r2SCAN+U+rVV10 gives MnTiBr4 in P-3m1 a volume of 27.0 Å³/atom.
r²SCAN predicts that tetragonal CuMnF6 (copper manganese fluoride) in I4/mmm has a ferromagnetic stabilization energy relative to the lowest competing magnetic order of -10.4 meV per magnetic atom.